Simulation summary

optB88-vdW//rev-vdW-DF2 gives MoOCl$_{3}$ adsorbed on Mo(110) with an Al precoverage of 14.3 nm⁻² (1.12 nm² cell) (remark: the same calculation in rev-vdW-DF2 missed its lab check on clean surfaces; it may split as it lands; an adsorbed state may be short-lived) a change in adsorption energy from the clean surface (positive if weaker) of 1.76 eV.

RPBE//rev-vdW-DF2 gives atomic H adsorbed on Ru(0001) precovered with 1.9 cod per nm² (1.59 nm² cell, cod: 1,5-cyclooctadiene) (remark: the same calculation in rev-vdW-DF2 missed its lab check on clean surfaces; the clean surface's cell may differ in width) a change in adsorption energy from the clean surface (positive if weaker) of 0.10 eV.

rev-vdW-DF2 gives SiH$_{2}$I on NiSi(111) (Ni/Si termination) precovered by N,N′-dimethylacetamidinate at 1.9 per nm² (1.54 nm² cell, Me-amd: N,N'-dimethylacetamidinate) (remark: this method missed its lab check on clean surfaces; the layer rearranges into a higher form than its reference, and a lower one may exist; the search may have missed a lower arrangement of the layer; the clean surface's cell may differ in width) a change in adsorption energy from the clean surface (positive if weaker) of -0.02 eV.

optB88-vdW//rev-vdW-DF2 predicts that CH$_{3}$CHOH* on Rh(111) bearing 2.5 pre-adsorbed N,N′-dimethylacetamidinate (Me-amd) ligands per nm² (1.57 nm² cell, Me-amd: N,N'-dimethylacetamidinate) (remark: the same calculation in rev-vdW-DF2 missed its lab check on clean surfaces; the clean surface's cell may differ in width) has a change in adsorption energy from the clean surface (positive if weaker) of -0.03 eV.

r2SCAN+rVV10//rev-vdW-DF2 predicts that Ir(acac)3 adsorbed on Ir(111) precovered with 23.6 B per nm² (1.61 nm² cell, acac: acetylacetonate) (remark: the same calculation in rev-vdW-DF2 missed its lab check on clean surfaces; the search may have missed a lower arrangement of the layer; the clean surface was searched harder than the layer) has a change in adsorption energy from the clean surface (positive if weaker) of 1.15 eV.